First-principles data

Compound  Symmetry  Functional  Result
tetragonal MoPt6Zn  No. 123  DFT-r2SCAN  average QTAIM charge of Mo 1.31 e; average QTAIM charge of Pt -0.34 e; average QTAIM charge of Zn 0.76 e
trigonal CsAgGa2I8  No. 147  r²SCAN+rVV10  average QTAIM charge of Cs 0.85 e; average QTAIM charge of Ag 0.41 e; average QTAIM charge of Ga 1.04 e; average QTAIM charge of I -0.42 e
monoclinic C2H6N8O3Pb  No. 14  r²SCAN+rVV10  average QTAIM charge of Pb 1.49 e; average QTAIM charge of C 1.08 e; average QTAIM charge of O -1.26 e; average QTAIM charge of N -0.45 e; average QTAIM charge of H 0.63 e
orthorhombic Bi5Nb3O15  No. 30  r²SCAN+rVV10  average QTAIM charge of Bi 1.97 e; average QTAIM charge of Nb 2.84 e; average QTAIM charge of O -1.22 e
tetragonal VWRhIr  No. 119  DFT-r2SCAN  average QTAIM charge of V 1.14 e; average QTAIM charge of W 0.72 e; average QTAIM charge of Rh -0.70 e; average QTAIM charge of Ir -1.17 e
cubic Ca4Pt  No. 221  DFT-r2SCAN  average QTAIM charge of Ca 0.80 e; average QTAIM charge of Pt -3.21 e
ZrGe2O6  C2/c  DFT-r2SCAN  average QTAIM charge of Zr 2.72 e; average QTAIM charge of Ge 2.55 e; average QTAIM charge of O -1.30 e
monoclinic CsPt2B2  No. 12  DFT-r2SCAN  average QTAIM charge of Cs 0.78 e; average QTAIM charge of Pt -0.51 e; average QTAIM charge of B 0.12 e
monoclinic CdNp4O12  No. 12  r²SCAN+U  average QTAIM charge of Cd 1.35 e; average QTAIM charge of Np 2.85 e; average QTAIM charge of O -1.06 e
monoclinic NiPt5  No. 12  DFT-r2SCAN  average QTAIM charge of Ni 0.58 e; average QTAIM charge of Pt -0.12 e
monoclinic Sr2Mg2Sb3  No. 12  r²SCAN+rVV10  average QTAIM charge of Sr 1.42 e; average QTAIM charge of Mg 1.54 e; average QTAIM charge of Sb -1.97 e
tetragonal V5Cr4Rh  No. 123  DFT-r2SCAN  average QTAIM charge of V 0.57 e; average QTAIM charge of Cr -0.41 e; average QTAIM charge of Rh -1.22 e
tetragonal Zr3Ni2  No. 127  DFT-r2SCAN  average QTAIM charge of Zr 1.07 e; average QTAIM charge of Ni -1.61 e
Na2Ag2Br5  Ima2  r²SCAN+rVV10  average QTAIM charge of Na 0.88 e; average QTAIM charge of Ag 0.57 e; average QTAIM charge of Br -0.58 e
monoclinic Cu3PdO6  No. 10  DFT-r2SCAN  average QTAIM charge of Cu 1.33 e; average QTAIM charge of Pd 1.48 e; average QTAIM charge of O -0.91 e
tetragonal SmOs2Si2  No. 139  DFT-r2SCAN  average QTAIM charge of Sm 1.67 e; average QTAIM charge of Os -1.48 e; average QTAIM charge of Si 0.65 e
triclinic CuCm2(SO4)2(TeO3)2  No. 2  r²SCAN+U  average QTAIM charge of Cu 1.27 e; mean net Bader charge per curium atom 2.27 e; average QTAIM charge of Te 2.42 e; average QTAIM charge of S 4.08 e; average QTAIM charge of O -1.34 e
triclinic Ba2(O2)F6  No. 2  DFT-r2SCAN  average QTAIM charge of Ba 1.73 e; average QTAIM charge of O 0.21 e; average QTAIM charge of F -0.65 e
Sc3Rh2Ga3Ge  P-62m  DFT-r2SCAN  average QTAIM charge of Sc 1.58 e; average QTAIM charge of Rh -1.60 e; average QTAIM charge of Ga -0.16 e; average QTAIM charge of Ge -1.06 e
monoclinic La8Sb4Te3  No. 12  r²SCAN+rVV10  average QTAIM charge of La 1.41 e; average QTAIM charge of Sb -1.72 e; average QTAIM charge of Te -1.46 e
orthorhombic BaSr2Al2Sn2  No. 71  DFT-r2SCAN  average QTAIM charge of Ba 1.19 e; average QTAIM charge of Sr 1.35 e; average QTAIM charge of Al 0.09 e; average QTAIM charge of Sn -2.04 e
CaAg6In6  Immm  DFT-r2SCAN  average QTAIM charge of Ca 1.38 e; average QTAIM charge of Ag -0.32 e; average QTAIM charge of In 0.09 e
LaFeNi2  R-3m  DFT-r2SCAN  average QTAIM charge of La 1.41 e; average QTAIM charge of Fe 0.02 e; average QTAIM charge of Ni -0.71 e
tetragonal VMnB4  No. 119  DFT-r2SCAN  average QTAIM charge of V 1.31 e; average QTAIM charge of Mn 1.02 e; average QTAIM charge of B -0.58 e
rhombohedral MgFe3Rh4  No. 166  DFT-r2SCAN  average QTAIM charge of Mg 1.60 e; average QTAIM charge of Fe 0.66 e; average QTAIM charge of Rh -0.89 e
trigonal SbTeCl  No. 156  r²SCAN+rVV10  average QTAIM charge of Sb 0.93 e; average QTAIM charge of Te -0.28 e; average QTAIM charge of Cl -0.65 e
tetragonal YbGa6  No. 125  DFT-r2SCAN  average QTAIM charge of Yb 1.37 e; average QTAIM charge of Ga -0.23 e
monoclinic Nb2WS6  No. 12  r²SCAN+rVV10  average QTAIM charge of Nb 1.87 e; average QTAIM charge of W 1.33 e; average QTAIM charge of S -0.84 e
orthorhombic SrCu2GaAl  No. 44  DFT-r2SCAN  average QTAIM charge of Sr 1.36 e; average QTAIM charge of Cu -0.69 e; average QTAIM charge of Ga -1.02 e; average QTAIM charge of Al 1.04 e
NaScIn2Br6  R3  r²SCAN+rVV10  average QTAIM charge of Na 0.87 e; average QTAIM charge of Sc 1.92 e; average QTAIM charge of In 0.77 e; average QTAIM charge of Br -0.72 e
orthorhombic KCuCdF6  No. 74  DFT-r2SCAN  average QTAIM charge of K 0.92 e; average QTAIM charge of Cu 1.75 e; average QTAIM charge of Cd 1.52 e; average QTAIM charge of F -0.70 e
orthorhombic MgAg2Zn10  No. 69  DFT-r2SCAN  average QTAIM charge of Mg 1.58 e; average QTAIM charge of Ag -0.49 e; average QTAIM charge of Zn -0.06 e